First-principles data

We ran r²SCAN on Co2PdTe4 (space group Fd-3m, no. 227) and found that its Fermi-level density of states is 0.34 per eV per atom.